First-principles data

* Zr3NbPd2 (#123): r2SCAN meta-GGA Zr 4d orbital occupancy per atom 3.0, occupied Zr 4d band center relative to the Fermi level -2.01 eV, Nb 4d orbital occupancy per atom 4.3, occupied Nb 4d band center relative to the Fermi level -1.57 eV, Pd 4d orbital occupancy per atom 9.2, occupied Pd 4d band center relative to the Fermi level -3.72 eV
* orthorhombic strontium plumbate (#62): r²SCAN + spin-orbit coupling spin splitting of the valence band 0.00 meV, valence-band spin-splitting coefficient α 0.00 eV Å, spin-orbit-induced spin splitting in the conduction band 0.00 meV, k-linear conduction-band spin-splitting coefficient 0.00 eV Å
* NbPtAu (#63): r2SCAN meta-GGA reflectivity at 450 nm 51 %, reflectivity at 550 nm 51 %, reflectivity at 633 nm 57 %, reflectivity at 650 nm 58 %
* LaPt4Sn12 (Im-3): r2SCAN meta-GGA unscreened Drude ħω_p 3.36 eV, lowest bulk plasmon energy 14.29 eV, solar absorptance of an opaque sample 37 %, visible light transmittance of a 10 nm film 16 %, mean ε2 over 800–2500 nm (interband only, no Drude term) 49
* LaNiRhZn (#160): r2SCAN meta-GGA zz component of the La electric-field-gradient tensor in its principal axis system -9.01 ×10²¹ V/m², quadrupole asymmetry parameter for lanthanum 0.00, absolute value of eQV_zz/h at the lanthanum nucleus 44.9 MHz, highest La NQR frequency 9.62 MHz, zz component of the Ni electric-field-gradient tensor in its principal axis system 5.78 ×10²¹ V/m², quadrupole asymmetry parameter for nickel 0.00
* Y2Ni2Al (#71): r2SCAN meta-GGA atomic volume 19 Å³ per atom
* SrCaGa2Al2 (#164): r2SCAN meta-GGA ⟨q_Bader⟩(Sr) 1.37 e, ⟨q_Bader⟩(Ca) 1.40 e, ⟨q_Bader⟩(Ga) -2.09 e, ⟨q_Bader⟩(Al) 0.71 e
* Na4Sc3VTe8 (#166): r²SCAN+rVV10 atomic volume 28 Å³ per atom
* barium hexafluororhodate(IV) (BaRhF6) (#166): r2SCAN meta-GGA magnetic moment per atom 0.1 Bohr magnetons per atom
* PbSb2O6-type calcium metaantimonate (#162): r2SCAN meta-GGA ⟨q_Bader⟩(Ca) 1.69 e, ⟨q_Bader⟩(Sb) 3.05 e, ⟨q_Bader⟩(O) -1.30 e
* BiFeO3 (C2/m): r²SCAN+U ⟨q_Bader⟩(Bi) 1.94 e, ⟨q_Bader⟩(Fe) 1.90 e, ⟨q_Bader⟩(O) -1.28 e
* SrIrGa4 (#51): r2SCAN meta-GGA ω_p 3.80 eV, Fermi velocity v_F (rms) 6.33 ×10⁵ m/s, product of electrical resistivity ρ and carrier mean free path λ 22.8 ×10⁻¹⁶ Ω m², smallest principal plasma frequency 3.14 eV, largest principal value of ω_p 4.48 eV, ρλ product along the best axis 17.3 ×10⁻¹⁶ Ω m²
* lanthanum(III) telluride (La2Te3) (#62): r²SCAN+rVV10 electron effective mass for density of states calculations 0.47 m₀, effective conduction band density of states (300 K) 8e+18 per cm³, energy difference between the first and second conduction bands 0.54 eV, effective hole mass 0.64 m₀, m*_DOS,h 0.77 m₀, N_v at 300 K 1.7e+19 per cm³
* C10H12N4OS (#2): r²SCAN+rVV10 B_0 15 GPa
* Ag3PdCl6F2 (#12): HSE06 hybrid DFT largest magnitude of the magnetisation integrated over one Ag-centred atomic sphere 0.39 μ_B, largest magnitude of the magnetisation integrated over one F-centred atomic sphere 0.12 μ_B
* In3Se (#74): r²SCAN+rVV10 ⟨q_Bader⟩(In) 0.31 e, ⟨q_Bader⟩(Se) -0.92 e